- the reaction Ta(N(CH3)2)(NH)* + H* → Ta(NH)* + HN(CH3)2* on N-terminated ε-TaN(10-11): rev-vdW-DF2 (remark: this method puts whole depositions too far uphill) Δ_rE for separately adsorbed species 1.04 eV